Calculations on Ni2RuRh2 intermetallic [P-3m1] with DFT-r2SCAN yield a principal EFG component V_zz at the Ni site of 0.12 ×10²¹ V/m², an asymmetry parameter of the electric field gradient at Ni of 0.00, a Ni quadrupolar coupling constant C_Q (absolute value) of 0.481 MHz, a Ni NQR frequency ν_NQR (highest line) of 0.241 MHz, a principal EFG component V_zz at the Ru site of 1.61 ×10²¹ V/m² and an asymmetry parameter of the electric field gradient at Ru of 0.00.

With DFT-r2SCAN, we obtain for Mg2Nb2Ir3 intermetallic [R-3m] a principal EFG component V_zz at the Mg site of -1.39 ×10²¹ V/m², an asymmetry parameter of the electric field gradient at Mg of 0.00, a Mg quadrupolar coupling constant C_Q (absolute value) of 6.71 MHz, a Mg NQR frequency ν_NQR (highest line) of 2.01 MHz, a principal EFG component V_zz at the Nb site of 11.2 ×10²¹ V/m² and an asymmetry parameter of the electric field gradient at Nb of 0.00.

With r2SCAN+rVV10, we obtain for bismuth nickel telluride (BiNi2Te3) [C2/m] a principal EFG component V_zz at the Bi site of 26.2 ×10²¹ V/m², an asymmetry parameter of the electric field gradient at Bi of 0.67, a Bi quadrupolar coupling constant C_Q (absolute value) of 267 MHz and a Bi NQR frequency ν_NQR (highest line) of 42.9 MHz.

With DFT-r2SCAN, we obtain for barium zinc germanide (BaZn4Ge3) [P4/mmm] a principal EFG component V_zz at the Ba site of 3.68 ×10²¹ V/m², an asymmetry parameter of the electric field gradient at Ba of 0.00, a Ba quadrupolar coupling constant C_Q (absolute value) of 21.0 MHz, a Ba NQR frequency ν_NQR (highest line) of 10.5 MHz, a principal EFG component V_zz at the Zn site of -1.54 ×10²¹ V/m² and an asymmetry parameter of the electric field gradient at Zn of 0.86.

With r2SCAN+rVV10, we obtain for SrTlO2Br [P2_1/m] a principal EFG component V_zz at the Br site of 12.1 ×10²¹ V/m², an asymmetry parameter of the electric field gradient at Br of 0.08, a Br quadrupolar coupling constant C_Q (absolute value) of 90.3 MHz and a Br NQR frequency ν_NQR (highest line) of 45.2 MHz.

Calculations on BeLi2SiO4 [Pc] with DFT-r2SCAN yield a principal EFG component V_zz at the Be site of -0.024 ×10²¹ V/m², an asymmetry parameter of the electric field gradient at Be of 0.96, a Be quadrupolar coupling constant C_Q (absolute value) of 0.030 MHz, a Be NQR frequency ν_NQR (highest line) of 0.017 MHz, a principal EFG component V_zz at the Si site of -0.34 ×10²¹ V/m² and an asymmetry parameter of the electric field gradient at Si of 0.80.

Calculations on barium yttrium copper sulfide (Ba2YCu5S6) [C2/m] with DFT-r2SCAN yield a principal EFG component V_zz at the Ba site of -2.49 ×10²¹ V/m², an asymmetry parameter of the electric field gradient at Ba of 0.56, a Ba quadrupolar coupling constant C_Q (absolute value) of 14.2 MHz, a Ba NQR frequency ν_NQR (highest line) of 7.47 MHz, a principal EFG component V_zz at the Y site of -1.45 ×10²¹ V/m² and an asymmetry parameter of the electric field gradient at Y of 0.36.

Calculations on BaPdSn4 [Cmcm] with DFT-r2SCAN yield a principal EFG component V_zz at the Ba site of -1.98 ×10²¹ V/m², an asymmetry parameter of the electric field gradient at Ba of 0.25, a Ba quadrupolar coupling constant C_Q (absolute value) of 11.3 MHz, a Ba NQR frequency ν_NQR (highest line) of 5.72 MHz, a principal EFG component V_zz at the Pd site of 1.16 ×10²¹ V/m² and an asymmetry parameter of the electric field gradient at Pd of 0.67.

Calculations on SnLa4SbO [Cmcm] with r2SCAN+rVV10 yield a principal EFG component V_zz at the Sn site of 2.81 ×10²¹ V/m², an asymmetry parameter of the electric field gradient at Sn of 0.52, a principal EFG component V_zz at the Sb site of -4.89 ×10²¹ V/m², an asymmetry parameter of the electric field gradient at Sb of 0.49, a Sb quadrupolar coupling constant C_Q (absolute value) of 64.2 MHz and a Sb NQR frequency ν_NQR (highest line) of 18.5 MHz.

With r2SCAN+rVV10, we obtain for francium copper oxide (Fr2CuO2) [I4/mmm] a principal EFG component V_zz at the Fr site of 15.9 ×10²¹ V/m², an asymmetry parameter of the electric field gradient at Fr of 0.00, a principal EFG component V_zz at the Cu site of -10.8 ×10²¹ V/m², an asymmetry parameter of the electric field gradient at Cu of 0.00, a Cu quadrupolar coupling constant C_Q (absolute value) of 57.3 MHz and a Cu NQR frequency ν_NQR (highest line) of 28.7 MHz.

Calculations on C15H13ClN4O4 [P-1] with r2SCAN+rVV10 yield a principal EFG component V_zz at the Cl site of 0.88 ×10²¹ V/m², an asymmetry parameter of the electric field gradient at Cl of 0.36, a Cl quadrupolar coupling constant C_Q (absolute value) of 1.74 MHz and a Cl NQR frequency ν_NQR (highest line) of 0.889 MHz.

Calculations on platinum aluminum silicide (Pt7AlSi2) [I4/mmm] with DFT-r2SCAN yield a principal EFG component V_zz at the Al site of -0.10 ×10²¹ V/m², an asymmetry parameter of the electric field gradient at Al of 0.00, an Al quadrupolar coupling constant C_Q (absolute value) of 0.366 MHz, an Al NQR frequency ν_NQR (highest line) of 0.110 MHz, a principal EFG component V_zz at the Si site of 0.37 ×10²¹ V/m² and an asymmetry parameter of the electric field gradient at Si of 0.00.

With DFT-r2SCAN, we obtain for BaSrPd4Sn2 [P-6m2] a principal EFG component V_zz at the Ba site of -15.5 ×10²¹ V/m², an asymmetry parameter of the electric field gradient at Ba of 0.00, a Ba quadrupolar coupling constant C_Q (absolute value) of 88.2 MHz, a Ba NQR frequency ν_NQR (highest line) of 44.1 MHz, a principal EFG component V_zz at the Sr site of -6.85 ×10²¹ V/m² and an asymmetry parameter of the electric field gradient at Sr of 0.00.

Calculations on thorium beryllium carbide (Th2BeC2) [I4/mmm] with DFT-r2SCAN yield a principal EFG component V_zz at the Th site of 66.1 ×10²¹ V/m², an asymmetry parameter of the electric field gradient at Th of 0.00, a Th quadrupolar coupling constant C_Q (absolute value) of 4971 MHz, a Th NQR frequency ν_NQR (highest line) of 1491 MHz, a principal EFG component V_zz at the Be site of -1.07 ×10²¹ V/m² and an asymmetry parameter of the electric field gradient at Be of 0.00.

With r2SCAN+U, we obtain for potassium plutonium fluoride (K2PuF7) [C2/c] a principal EFG component V_zz at the K site of 1.11 ×10²¹ V/m², an asymmetry parameter of the electric field gradient at K of 0.85, a K quadrupolar coupling constant C_Q (absolute value) of 1.62 MHz and a K NQR frequency ν_NQR (highest line) of 0.903 MHz.

With DFT-r2SCAN, we obtain for yttrium nickel iridium silicide (Y2NiIr3Si4) [P-4m2] a principal EFG component V_zz at the Y site of 4.89 ×10²¹ V/m², an asymmetry parameter of the electric field gradient at Y of 0.28, a principal EFG component V_zz at the Ni site of -2.85 ×10²¹ V/m², an asymmetry parameter of the electric field gradient at Ni of 0.00, a Ni quadrupolar coupling constant C_Q (absolute value) of 11.2 MHz and a Ni NQR frequency ν_NQR (highest line) of 5.58 MHz.

Calculations on rubidium nickel chloride (Rb3Ni2Cl8) [C2] with r2SCAN+U+rVV10 yield a principal EFG component V_zz at the Ni site of -3.57 ×10²¹ V/m², an asymmetry parameter of the electric field gradient at Ni of 0.34, a Ni quadrupolar coupling constant C_Q (absolute value) of 14.0 MHz and a Ni NQR frequency ν_NQR (highest line) of 7.12 MHz.

With DFT-r2SCAN, we obtain for HfMoSn intermetallic [I4mm] a principal EFG component V_zz at the Hf site of -8.16 ×10²¹ V/m², an asymmetry parameter of the electric field gradient at Hf of 0.00, a Hf quadrupolar coupling constant C_Q (absolute value) of 665 MHz, a Hf NQR frequency ν_NQR (highest line) of 142 MHz, a principal EFG component V_zz at the Mo site of -7.64 ×10²¹ V/m² and an asymmetry parameter of the electric field gradient at Mo of 0.00.

With DFT-r2SCAN, we obtain for samarium chromium sulfide (SmCrS3) [Pnma] a principal EFG component V_zz at the Cr site of -2.22 ×10²¹ V/m², an asymmetry parameter of the electric field gradient at Cr of 0.65, a Cr quadrupolar coupling constant C_Q (absolute value) of 8.05 MHz and a Cr NQR frequency ν_NQR (highest line) of 4.29 MHz.

With DFT-r2SCAN, we obtain for titanium iron silicide (Ti4FeSi) [P4/mcc] a principal EFG component V_zz at the Ti site of 1.73 ×10²¹ V/m², an asymmetry parameter of the electric field gradient at Ti of 0.72, a Ti quadrupolar coupling constant C_Q (absolute value) of 10.4 MHz, a Ti NQR frequency ν_NQR (highest line) of 2.10 MHz, a principal EFG component V_zz at the Fe site of -6.19 ×10²¹ V/m² and an asymmetry parameter of the electric field gradient at Fe of 0.00.

Calculations on nickel chromium sulfide (NiCr5S8) [P-1] with DFT-r2SCAN yield a principal EFG component V_zz at the Ni site of -4.73 ×10²¹ V/m², an asymmetry parameter of the electric field gradient at Ni of 0.17, a Ni quadrupolar coupling constant C_Q (absolute value) of 18.5 MHz and a Ni NQR frequency ν_NQR (highest line) of 9.31 MHz.

Calculations on BaSr4Co2N4 [P4/ncc] with DFT-r2SCAN yield a principal EFG component V_zz at the N site of 1.91 ×10²¹ V/m², an asymmetry parameter of the electric field gradient at N of 0.88, a N quadrupolar coupling constant C_Q (absolute value) of 0.946 MHz and a N NQR frequency ν_NQR (highest line) of 0.918 MHz.

Calculations on Al2SrTeO6 [C2/c] with DFT-r2SCAN yield a principal EFG component V_zz at the Sr site of 4.82 ×10²¹ V/m², an asymmetry parameter of the electric field gradient at Sr of 0.93, a Sr quadrupolar coupling constant C_Q (absolute value) of 35.5 MHz, a Sr NQR frequency ν_NQR (highest line) of 5.48 MHz, a principal EFG component V_zz at the Al site of 1.90 ×10²¹ V/m² and an asymmetry parameter of the electric field gradient at Al of 0.59.

With r2SCAN+rVV10, we obtain for SnRb2IBr5 [I4mm] a principal EFG component V_zz at the Rb site of -0.60 ×10²¹ V/m², an asymmetry parameter of the electric field gradient at Rb of 0.01, a Rb quadrupolar coupling constant C_Q (absolute value) of 1.95 MHz, a Rb NQR frequency ν_NQR (highest line) of 0.976 MHz, a principal EFG component V_zz at the Sn site of -0.81 ×10²¹ V/m² and an asymmetry parameter of the electric field gradient at Sn of 0.00.